| Crystal | Space group | Case | Method | Remark | Result |
|---|---|---|---|---|---|
| trigonal CaSn$_2$ | P$\bar{3}$m1 | - | SG4 | - | frequency of the lowest Γ-point optical mode (negative values denote imaginary frequencies) 140.1 1/cm |
| monoclinic AgSSb | C2/m | - | PBEsol | - | frequency of the lowest Γ-point optical mode (negative values denote imaginary frequencies) 24.70 1/cm |
| rhombohedral STeZn$_2$ | R3m | +5.4% [0001]/[1$\bar{1}$00] shear strain | r²SCAN | - | frequency of the lowest Γ-point optical mode (negative values denote imaginary frequencies) 35.61 1/cm |
| tetragonal Cu$_2$LaO$_2$ScTe$_2$ | P4mm | - | PBEsol | - | frequency of the lowest Γ-point optical mode (negative values denote imaginary frequencies) 42.63 1/cm |
| tetragonal InPd$_7$ | I4/mmm | +3% strain along [100], no Poisson relaxation | PBEsol | - | frequency of the lowest Γ-point optical mode (negative values denote imaginary frequencies) 90.18 1/cm |
| BaScAgSe3 | Cmcm | - | PBEsol | - | frequency of the lowest Γ-point optical mode (negative values denote imaginary frequencies) 44.69 1/cm |
| Hg2Zn3S2Te3 | R3m | +1.5% shear strain between [1-100] and [11-20] | PBEsol | - | frequency of the lowest Γ-point optical mode (negative values denote imaginary frequencies) 17.30 1/cm |
| LaAu4Pd | F-43m | - | HISS | - | frequency of the lowest Γ-point optical mode (negative values denote imaginary frequencies) 42.93 1/cm |
| GaVO4 | F-43m | - | PBEsol | - | frequency of the lowest Γ-point optical mode (negative values denote imaginary frequencies) -49.10 1/cm; mean electronic dielectric constant ε$_∞$ 2.735; orientationally averaged refractive index in the long-wavelength limit 1.654; n$_e$ − n$_o$ 0.000 |
| monoclinic yttrium pentaphosphide | P2$_1$/m | uniaxial strain ∥ [010]: -0.8% | PBEsol | - | frequency of the lowest Γ-point optical mode (negative values denote imaginary frequencies) 105.7 1/cm |
| CaLaPd | I4mm | - | PBEsol | - | frequency of the lowest Γ-point optical mode (negative values denote imaginary frequencies) 77.12 1/cm; phonon contribution to the basal-plane electrical resistivity at 300 K 64.46 μΩ cm; c-axis resistivity due to electron-phonon scattering at 300 K 95.30 μΩ cm; electron-phonon coupling constant λ 0.700; 300 K electron mean free path 2.317 nm |
| SrAg5 | P6/mmm | on the lattice of SrMg5 | LDA | - | frequency of the lowest Γ-point optical mode (negative values denote imaginary frequencies) 37.51 1/cm |
| SnGeO4 | I-4m2 | +1% biaxial strain in the (001) plane | PBEsol | - | frequency of the lowest Γ-point optical mode (negative values denote imaginary frequencies) 127.6 1/cm; orientation-averaged phonon thermal conductivity at 300 K 9.323 W/(m K); κ$_L$ (⊥ c, 300 K) 9.724 W/(m K); κ$_L$,c(300 K) 8.519 W/(m K); Tr(κ$_L$)/3 at 300 K with zero isotopic mass variance 9.422 W/(m K) |
| GeS2 | P63mc | - | HSE06+D3(BJ) | - | frequency of the lowest Γ-point optical mode (negative values denote imaginary frequencies) 35.14 1/cm |
| Zn4S3Se | P-4m2 | at 8 GPa | PBEsol | - | frequency of the lowest Γ-point optical mode (negative values denote imaginary frequencies) 56.45 1/cm; mean electronic dielectric constant ε$_∞$ 6.388; orientationally averaged refractive index in the long-wavelength limit 2.527; n$_e$ − n$_o$ -0.004 |
| tetragonal Ba$_2$Cr$_2$F$_2$OSe$_2$ | I4/mmm | - | SevenNet-l3i5 (machine-learned potential) | not the ground state | frequency of the lowest Γ-point optical mode (negative values denote imaginary frequencies) -130.7 1/cm |
| trigonal Co$_2$Ga$_3$ | P$\bar{3}$m1 | - | r²SCAN | - | frequency of the lowest Γ-point optical mode (negative values denote imaginary frequencies) 137.4 1/cm |
| MgZn2O3 | I4/mmm | - | PBEsol | - | frequency of the lowest Γ-point optical mode (negative values denote imaginary frequencies) 124.2 1/cm; orientation-averaged phonon thermal conductivity at 300 K 12.55 W/(m K); κ$_L$ (⊥ c, 300 K) 13.73 W/(m K); Tr(κ$_L$)/3 at 300 K with zero isotopic mass variance 12.72 W/(m K) |
| tetragonal Hf$_4$RhZn | P4/mmm | - | HSE06 | - | frequency of the lowest Γ-point optical mode (negative values denote imaginary frequencies) 60.85 1/cm |
| La6Al2O | Fm-3m | -0.75% uniaxial strain along [110] | r²SCAN | - | frequency of the lowest Γ-point optical mode (negative values denote imaginary frequencies) 16.81 1/cm |
| rhombohedral CdMgTe$_4$Zn$_2$ | R3m | - | r²SCAN | - | frequency of the lowest Γ-point optical mode (negative values denote imaginary frequencies) 27.49 1/cm; mean electronic dielectric constant ε$_∞$ 6.972; orientationally averaged refractive index in the long-wavelength limit 2.640 |
| rhombohedral Bi$_2$Se$_4$Sr$_3$Te$_2$ | R$\bar{3}$m | using the Sr$_3$Bi$_2$S$_4$Te$_2$ cell parameters | HSE06+D3(BJ) | - | frequency of the lowest Γ-point optical mode (negative values denote imaginary frequencies) 33.58 1/cm |
| tetragonal AlAs$_4$NSb$_4$ | I$\bar{4}$ | +1% strain along [110], no Poisson relaxation | r²SCAN | - | frequency of the lowest Γ-point optical mode (negative values denote imaginary frequencies) 58.15 1/cm |
| orthorhombic barium zincate | Cmcm | under biaxial strain of +2% in the (010) plane | r²SCAN | - | frequency of the lowest Γ-point optical mode (negative values denote imaginary frequencies) 76.01 1/cm; mean electronic dielectric constant ε$_∞$ 4.122; orientationally averaged refractive index in the long-wavelength limit 2.030 |